*CH3CNHCH2 → *CH3CNHCH + *H over Ru(10-15) was studied in rev-vdW-DF2 (remark: this method missed its lab check), where its forward activation barrier from the adsorbed reactant equals 0.51 eV.

Within optB88-vdW//rev-vdW-DF2, the reaction Mo(EtCp)2* → Mo(cyclo[C(CH2CH2)CHCHCHCH])(EtCp)* + H* on Mo(110) (remark: the same calculation in rev-vdW-DF2 missed its lab check) is found to have a forward activation barrier from the adsorbed reactant of 0.82 eV.

Within optB88-vdW//rev-vdW-DF2, the reaction CH3O* → HCHO* + H* on Rh(211) (remark: the same calculation in rev-vdW-DF2 missed its lab check) is found to have a forward activation barrier from the adsorbed reactant of 0.74 eV.

Within rev-vdW-DF2, the dissociation of adsorbed BO into adsorbed B and O on Al-terminated θ-CuAl2(001) (remark: this method missed its lab check) is found to have a forward activation barrier from the adsorbed reactant of 0.71 eV.

the reaction BHOC(CH3)(CHC(CH3)(O))* → acac* + BH* on Ir(111) (acac: acetylacetonate) was studied in optB88-vdW//rev-vdW-DF2 (remark: the same calculation in rev-vdW-DF2 missed its lab check), where its forward activation barrier from the adsorbed reactant equals 0.78 eV.

Within RPBE//rev-vdW-DF2, dissociation of adsorbed CH3CH2CH2CH into CH3CH2CH2C* and H* on Si-terminated C54 TiSi2(111) is found to have a forward activation barrier from the adsorbed reactant of 0.56 eV.

Within r²SCAN+rVV10//rev-vdW-DF2, SiH2F* dissociation to SiHF* + H* on Si-terminated RhSi(011), a MnP-type structure indexed with b < a < c (remark: the same calculation in rev-vdW-DF2 missed its lab check; the saddle is mainly another motion than the bond's breaking) is found to have a forward activation barrier from the adsorbed reactant of 0.15 eV.